First-principles data

W at the Σ11 (113)[1-10] symmetric tilt grain boundary in fcc Cu, one solute atom per 0.85 nm²; RPBE (remark: the same calculation in r2SCAN missed its lab check); segregation energy from a substitutional site in bulk Cu (negative if bound) (most stable site) -0.12 eV